Within PET-MAD-S 1.6+D3(BJ) (machine-learned potential), Cd6 Mg1 Te7 in R3m is found to have a bulk modulus of 39 GPa.